DFT results

Crystal & Symmetry & System & Functional & Remark & Configurational energy relative to the ordered Cm structure containing 58% unlike pairs [meV atom⁻¹] \\
\hline
Mg2Zn2S3Se & P1 & P1 order with 67% unlike pairs & PBE & doubtful: it relaxed to a cell whose proportions differ from the given one's by over 8% & 11.76 \\